First-principles data

| compound | space group | theory | remark | energy of mixing from SiS2 and SiO2 in the I-42d structure [meV/atom] |
|---|---|---|---|---|
| SiSO | I212121 | MACE-MPA-0 (machine-learned potential) | doubtful: the cell and its end members may not have kept one structure | 129.9 |